DFT results

Calculations on the band of the rock of CH3 bonded to Si (the highest in wavenumber of 3 such; 3 modes per cell) at the reacting site before the step O-SiMe3* + MgCp2 → O-Mg(C5H5)* + Si(C5H5)Me3 (earlier: SiMe3(NMe2) binds at O-H and loses NMe2 as HNMe2) on (101) surface of α-cristobalite SiO₂ with 4.9 Q³ silanols/nm² (1.6 nm² cell) with r2SCAN+rVV10 yield a share of the assigned vibration in the band of 69 %.